Computed values

With rev-vdW-DF2//r2SCAN+rVV10, we obtain for the reaction Ru(EtCp)* + H2 → RuH* + EtCpH on AlN(0001), with NH2 on three in four of the top Al atoms and NH3 on the rest, carrying the product of N-H* + Ru(EtCp)(dmpd) → N-Ru(EtCp)* + Hdmpd (supercell area of 1.00 nm²) (remark: not checked against measurements; a structure isn't fully relaxed; the polar slab has an unscreened field; the precursor's own reaction is doubtful) a reaction energy from the separated reactants to the separated products of 3.14 eV and an energy cost of desorbing the volatile by-product of 2.20 eV.
Calculations on Mo(CO)6 adsorbed on a full inhibitor layer of (dimethylamino)dimethyl(octyl)silane (bound by SiMe2(nOct)(NMe2) + H* → SiC10H23* + C2H7N; 2.8 per nm²), less one molecule per cell, on a-SiO2 (4.1 OH/nm²) (supercell area of 1.45 nm²) with transition-state theory on r2SCAN+rVV10 (remark: not checked against measurements; a better pose may have been missed; one patch of a glass that a learned potential made; the reference layer relaxed to a lower form; the slab has a lower form; with estimated vibrations) yield an Arrhenius activation energy of molecular desorption at 250 °C of 0.41 eV, a log10 of the pre-exponential for desorption of the adsorbed molecule without reaction, in s⁻¹, at 250 °C of 16.4, a log10[k_des,mol (s⁻¹)] at 150 °C of 11.6 and a log10[k_des,mol (s⁻¹)] at 250 °C of 12.5.
Calculations on the reaction SiH(NMe2)3 → SiH(NMe2)2* + NMe2* (SiH(NMe2)3 = tris(dimethylamino)silane) at a full inhibitor layer of butanethiol (bound by BuSH → C4H9S* + ½ H2; 6.1 per nm²) on bare tungsten(110) (10 Pa gas pressure, 1.48 nm² cell) with transition-state theory on rev-vdW-DF2//r2SCAN+rVV10 (remark: not checked against measurements; from a constrained structure, not a true saddle; with estimated vibrations) yield a log10 k_fwd (k_fwd in s⁻¹, adsorbed reactant) at 250 °C of -82.6.
Calculations on the reaction Ru(tmm)(CO)3 → Ru(tmm)(CO)2* + CO* (Ru(tmm)(CO)3 = tricarbonyl(trimethylenemethane)ruthenium) at a full inhibitor layer of methanesulfonic acid (bound by MeSO3H → CH3SO3* + ½ H2; 5.6 per nm²), less one molecule per cell, on clean (100)-oriented TiN surface (supercell area of 1.78 nm²) with r2SCAN+rVV10 (remark: not checked against measurements; its electronic state is in doubt) yield an energy of the transition state with respect to the separated reactants of 1.08 eV, a reaction barrier from the adsorbed state of 1.90 eV, a ΔETS = ETS(with inhibitor) − ETS(without inhibitor), best site on each surface of 1.85 eV and a reaction energy with the products still adsorbed, referenced to the separated reactants of 0.17 eV.
Calculations on the reaction [C4H9O3P]* + HfCl4 → Cl* + [C4H9O3P]HfCl3* at a full inhibitor layer of butylphosphonic acid (bound by BuPO3H2 → PC4H10O3* + H*; 2.8 per nm²), less one molecule per cell, on wurtzite CoO(0001) with 5.7 bridging OH per nm² (a model of cobalt's native oxide) (1.40 nm² cell) with optB88-vdW//r2SCAN+rVV10 (remark: not checked against measurements; this method nearly closes the oxide's gap) yield a reaction energy with the products still adsorbed, referenced to the separated reactants of -2.18 eV.
Calculations on the reaction Hf(NMe2)4 → Hf(NMe2)3* + NMe2* (Hf(NMe2)4 = tetrakis(dimethylamido)hafnium) at a full inhibitor layer of aniline (bound by aniline → C6H6N* + ½ H2; 3.9 per nm²) on bare cubic TaN(100), distorted (1.54 nm² cell, gas at 10 Pa) with transition-state theory on optB88-vdW//r2SCAN+rVV10 (remark: not checked against measurements; a structure isn't fully relaxed; from a constrained structure, not a true saddle; its electronic state is in doubt; the final products' energy is unknown; the ideal slab's distortion is peculiar to this cell; with estimated vibrations) yield a log10 of the net turnover frequency in s⁻¹ at 150 °C, neglecting competing reactions of -45.8, a log10 of the net turnover frequency in s⁻¹ at 250 °C, neglecting competing reactions of -38.4 and a log10 of the net turnover frequency in s⁻¹ at 350 °C, neglecting competing reactions of -33.3.
Calculations on the reaction Cu(dmap)2 → C10H23CuN2O2* + H* (by C-H scission; Cu(dmap)2 = bis(1-dimethylamino-2-propoxo)copper) on bare copper(111) (10 Pa gas pressure, 1.48 nm² cell) with transition-state theory on rev-vdW-DF2//r2SCAN+rVV10 (remark: this method missed its lab check on sticking probabilities; a lower, reacted state exists; with estimated vibrations) yield an Arrhenius activation energy referenced to the adsorbed state at 250 °C of 0.92 eV, a log10 k_fwd (k_fwd in s⁻¹, adsorbed reactant) at 250 °C of 4.0, a log10 of the reverse rate constant in s⁻¹ at 250 °C of 7.9 and a log10 of the reactive sticking coefficient at 250 °C of 0.0.
Calculations on the reaction O-H* + Zr(NMe2)4 → O-Zr(NMe2)3* + HNMe2 (Zr(NMe2)4 = tetrakis(dimethylamido)zirconium) on disordered RuO2 layer on Ru(0001), with 3.8 OH per nm² (a model of ruthenium's native oxide) (1.57 nm² cell) with RPBE//r2SCAN+rVV10 (remark: r2SCAN+rVV10 missed its lab check on barriers; its electronic state is in doubt; one patch of a glass that a learned potential made) yield an energy of the transition state with respect to the separated reactants of 0.01 eV.
With transition-state theory on optB88-vdW//r2SCAN+rVV10, we obtain for tricarbonyl(trimethylenemethane)ruthenium adsorbed on a full inhibitor layer of (dimethylamino)trimethylsilane (bound by SiMe3(NMe2) + H* → SiC3H9* + C2H7N; 3.1 per nm²) on hydroxylated (-111) surface of monoclinic HfO2 with terminal and bridging OH coverages of 2.3 and 2.3 nm⁻², respectively (10 Pa gas pressure, 1.31 nm² cell) (remark: not checked against measurements; with estimated vibrations) a log₁₀ of the equilibrium fractional surface coverage of the undissociated molecule at 250 °C, reactions excluded of -9.2.
Calculations on HfCl4 adsorbed on a full inhibitor layer of aniline (bound by aniline → C6H6N* + ½ H2; 4.0 per nm²), less one molecule per cell, on Ru(0001) + (2×2)-O_hcp at θ = 1/4 (supercell area of 1.76 nm²) with r2SCAN+rVV10 yield a shortest adsorbate–surface Hf–Ru distance (Hf of the adsorbate, Ru of the surface) of 3.38 Å, a shortest adsorbate–surface Cl–Ru distance (Cl of the adsorbate, Ru of the surface) of 2.46 Å, a shortest adsorbate–surface Hf–O distance (Hf of the adsorbate, O of the surface) of 2.01 Å, a Hf height of the precursor above the pristine layer's top heavy atom of -2.4 Å and a net Bader charge of the adsorbed molecule of -0.11 e.
With transition-state theory on r2SCAN+rVV10 (no better than guessing on published processes), we obtain for the initial uptake of bis(N,N'-diisopropylacetamidinato)cobalt with no inhibitor on bare TiN(100) vs. amorphous SiO2 (4.1 OH nm⁻²) (10 Pa precursor partial pressure) (remark: this method missed its lab check on sticking probabilities; first steps on ideal surfaces, not a film's selectivity; one patch of a glass that a learned potential made; the slab has a lower form; this approach missed its lab check on selectivity; uptake on SiO2 is rough; uptake on TiN(100) may be too high) a log10(rate on TiN(100) / rate on SiO2) at 150 °C of 2.3, a log10(rate on TiN(100) / rate on SiO2) at 250 °C of 3.1 and a log10(rate on TiN(100) / rate on SiO2) at 350 °C of 4.4.
With transition-state theory on r2SCAN+rVV10, we obtain for MoOCl4 adsorbed on amorphous InGaZnO4 with 6.9 OH per nm² (1.16 nm² cell, gas at 10 Pa) (remark: not checked against measurements; includes a rearrangement of the surface; one patch of a glass that a learned potential made; the adsorbed molecule has a nearly broken bond; the slab has a lower form) a log₁₀ of the equilibrium fractional surface coverage of the undissociated molecule at 250 °C, reactions excluded of 0.0.
Calculations on the reaction C3H9Si* → CH3* + C2H6Si* at a full inhibitor layer of (dimethylamino)trimethylsilane (bound by SiMe3(NMe2) → SiC3H9* + C2H6N*; 1.3 per nm²) on clean C54-TiSi2(001) (supercell area of 1.57 nm²) with transition-state theory on r2SCAN+rVV10 (remark: this method missed its lab check on layers' densities and losses; the slab has a lower form; with estimated vibrations) yield a kB T² d ln k_fwd/dT at 250 °C of 1.05 eV, a log10 of the forward pre-exponential factor (in s⁻¹) at 250 °C of 13.6, a log10 of the forward rate coefficient in s⁻¹ at 250 °C of 3.4 and a log10(r_fwd / s⁻¹) per site at 250 °C, reverse reaction neglected of 3.4.
With transition-state theory on r2SCAN+rVV10, we obtain for the reaction N-H* + SiCl4 → N-SiCl3* + HCl on a-Si3N4 with 4.3 NH2/nm² and 4.3 NH/nm² (10 Pa gas pressure, 1.16 nm² cell) (remark: this method missed its lab check on sticking probabilities; a lower path may exist; an adduct forms first, over the path's highest saddle; includes a surface proton's move; its edge-sharing tetrahedra may be unusually reactive; one patch of a glass that a learned potential made; the adsorbed by-product has given its proton to another atom; the slab has a lower form) a log10 of the net turnover frequency in s⁻¹ at 150 °C, neglecting competing reactions of 1.6, a log10 of the net turnover frequency in s⁻¹ at 250 °C, neglecting competing reactions of 1.3, a log10 of the net turnover frequency in s⁻¹ at 350 °C, neglecting competing reactions of 1.1 and a log10 of the net turnover frequency in s⁻¹ at 450 °C, neglecting competing reactions of 1.0.
With ωB97M-V//r2SCAN+rVV10, we obtain for H2 adsorbed on a full inhibitor layer of 2,2,6,6-tetramethyl-3,5-heptanedione (enol) (bound by Hthd + OH* → C11H19O2* + H2O; 1.8 per nm²) on a-Al2O3 (7.2 OH/nm²) (supercell area of 1.11 nm²) (remark: r2SCAN+rVV10 missed its lab check on layers' densities and losses; one patch of a glass that a learned potential made; the slab has a lower form) an adsorption energy for molecular (undissociated) adsorption, negative if favorable of -0.16 eV.
Calculations on (cyclopentadienyl)tris(dimethylamido)hafnium adsorbed on unpassivated (010)-oriented NiSi (Pnma axes, with b the smallest lattice constant) (10 Pa gas pressure, 1.13 nm² cell) with transition-state theory on r2SCAN+rVV10 (remark: not checked against measurements; the slab has a lower form) yield a log₁₀ of the equilibrium fractional surface coverage of the undissociated molecule at 250 °C, reactions excluded of 0.0.
With transition-state theory on rev-vdW-DF2//r2SCAN+rVV10, we obtain for MoCl5 adsorbed on a full inhibitor layer of ethanol (bound by EtOH + OH* → C2H5O* + H2O; 4.5 per nm²) on hydroxylated m-ZrO2(-111) with 4.5 × 10¹⁴ bridging OH/cm² (supercell area of 1.33 nm²) (remark: not checked against measurements; with estimated vibrations) a log10[k_des,mol (s⁻¹)] at 250 °C of 12.7.
With transition-state theory on rev-vdW-DF2//r2SCAN+rVV10 (no better than guessing on published processes), we obtain for the initial uptake of dimethylbis(methylcyclopentadienyl)hafnium with no inhibitor on clean Cu(111) compared with amorphous HfO2 with an OH density of 6.7 nm⁻² (10 Pa precursor partial pressure) (remark: this method missed its lab check on sticking probabilities; first steps on ideal surfaces, not a film's selectivity; one patch of a glass that a learned potential made; the limits are for a further step that takes 1 s or no time; this approach missed its lab check on selectivity; uptake on Cu(111) may be too high; uptake on HfO2 is rough) a minimum log10 ratio of the uptake rate on Cu(111) to that on HfO2 at 150 °C of -5.4, a minimum log10 ratio of the uptake rate on Cu(111) to that on HfO2 at 250 °C of -3.9, a minimum log10 ratio of the uptake rate on Cu(111) to that on HfO2 at 350 °C of -2.8, an upper bound for the uptake rate on Cu(111) relative to that on HfO2, as log10, at 150 °C of -2.3, an upper bound for the uptake rate on Cu(111) relative to that on HfO2, as log10, at 250 °C of -1.7 and an upper bound for the uptake rate on Cu(111) relative to that on HfO2, as log10, at 350 °C of -1.3.
Calculations on MoO2Cl2 adsorbed on a full inhibitor layer of (dimethylamino)dimethyl(3,3,3-trifluoropropyl)silane (bound by SiMe2(C2H4CF3)(NMe2) → SiC7H15NF3* + ½ H2; 2.0 per nm²) on bare molybdenum(110) (supercell area of 1.54 nm²) with optB88-vdW//r2SCAN+rVV10 (remark: not checked against measurements; the adsorbed precursor is ionized, so this holds only at about one per cell) yield an adsorption energy for molecular (undissociated) adsorption, negative if favorable of -0.93 eV.
With r2SCAN+rVV10, we obtain for the reaction Si-H* + Ru(PhEt)(Et-chd) → Si-Ru(Et-chd)(PhEt·H)* (Ru(PhEt)(Et-chd) = (1-ethyl-1,4-cyclohexadiene)(ethylbenzene)ruthenium) on H/4H-SiC(0001) (one H on every first-layer Si) (supercell area of 0.98 nm²) (remark: on the hexagonally stacked one of this polytype's two terraces) a length of the new H-C bond in the product of 1.20 Å and a length of the new Ru-Si bond in the product of 2.43 Å.